Simulation summary

We ran HISS on orthorhombic Ti3B3N (Cmcm, no. 63) and found that its computed E_gap is 0.0 eV.
When a Ru atom occupying a Rh lattice site in hexagonal intermetallic YRh2Zn3 (P6/mmm, no. 191) (1 out of 12) is calculated with WC, the electronic density of states near the Fermi level (within about 0.4 eV) is 0.674 states/eV per atom.
When a neutral Hf vacancy defect (14-fold site) in hexagonal intermetallic Hf6RuGa2 (P-62m, no. 189) (periodic cell with 27 atoms) is calculated with r2SCAN meta-GGA, the maximum atomic displacement in the host lattice is 0.267 angstrom.
When Ti3MoRh2 (P4/mmm) is calculated with HSE06 hybrid DFT, the electronic density of states near the Fermi level (within about 0.4 eV) is 0.463 states/eV per atom.
We ran HSE06 hybrid DFT on a (100) slab of tetragonal intermetallic Ir5Rh4 (I4/mmm, no. 139) (4.0 Å thin film) and found that its work function Φ is 4.1 eV.
When a neutral As vacancy defect (next to 3 Al and 1 In) in orthorhombic indium aluminum arsenide InAl2As3 (Cmc2_1, no. 36) (periodic cell with 36 atoms) is calculated with r2SCAN meta-GGA, the computed width of the largest electronic gap close to EF is 0.682 eV and the computed gap between the highest occupied and lowest unoccupied levels is 0.000 eV.
We ran r2SCAN+SOC on rhombohedral intermetallic BaZn2Al (R-3m, no. 166) and found that its electronic density of states near the Fermi level (within about 0.2 eV) is 0.601 states/eV per atom and its average Fermi velocity is 5.262 10⁵ m/s.
We ran AM05 on tetragonal barium rhodium silver nitride Ba2RhAgN (P4/mmm, no. 123) and found that its electronic density of states near the Fermi level (within about 0.4 eV) is 0.414 states/eV per atom.
When a Zr atom occupying a Hf lattice site in monoclinic hafnium triselenide (P2_1/m, no. 11) (1 out of 8) is calculated with rVV10, the unit-cell parameter a is 5.478 angstrom, the unit-cell parameter b is 3.778 angstrom, the unit-cell parameter c is 9.533 angstrom, the average bond length at the dopant site (8 nearest neighbors) is 2.816 angstrom and the relative variation of the volume per atom is 0.298 %.
When a Cr atom occupying a Mo lattice site (site 1 of 2) in orthorhombic intermetallic TaW4Mo3 (Pmmm, no. 47) (1 out of 12) is calculated with r2SCAN meta-GGA, the electronic density of states near the Fermi level (within about 0.4 eV) is 0.426 states/eV per atom.
When tetragonal intermetallic MnFe2Al3 (P4/mmm, no. 123) is calculated with r2SCAN meta-GGA (remark: doubtful: it relaxed to a cell whose proportions differ from the given one's by over 8%), the volume per atom is 13 Å^3/atom.
When a (001) slab of orthorhombic yttrium palladium germanide YPdGe2 (Cmcm, no. 63) (4.3 Å thin film) is calculated with r2SCAN meta-GGA, the mean NN distance is 2.637 angstrom, the separation of the film's two opposite outermost atomic planes is 2.310 angstrom and the shortest nearest-neighbor distance is 2.506 angstrom.
When Ir substituting for Zr in 1T-ZrTe2 (P-3m1) (1 in 9) is calculated with r2SCAN+rVV10, the unit-cell parameter a is 3.941 angstrom, the unit-cell parameter c is 6.748 angstrom, the average bond length at the dopant site (6 nearest neighbors) is 2.743 angstrom and the relative variation of the volume per atom is -1.761 %.
We ran HSE06 hybrid DFT on an Al atom occupying a Ge lattice site (site 1 of 2) in tetragonal LaGe2TaO8 (I-4, no. 82) (1 out of 4) and found that its computed width of the largest electronic gap close to EF is 3.810 eV, its computed gap between the highest occupied and lowest unoccupied levels is 0.269 eV, its net spin magnetic moment per cell is 1 Bohr magnetons and its largest atomic spin magnetic moment is 0.295 Bohr magnetons.
We ran HSE06 hybrid DFT on a neutral interstitial H atom in trigonal palladium phosphide Pd2P (P31m, no. 157) (periodic cell with 27 atoms) and found that its electronic density of states near the Fermi level (within about 0.4 eV) is 0.354 states/eV per atom.
When a neutral Nb-on-Al antisite (next to 6 Al and 6 Nb) in hexagonal titanium niobium aluminum nitride TiNbAlN (P-6m2, no. 187) (periodic cell with 32 atoms) is calculated with DFT-LDA, the electronic density of states near the Fermi level (within about 0.4 eV) is 0.478 states/eV per atom.